Simulation summary

With DFT-PBEsol, we obtain for monoclinic Zn₂Hg₄TeSSe₄ (space group Cm) ((1+1) SL) an enthalpy of formation of -0.32 eV/atom.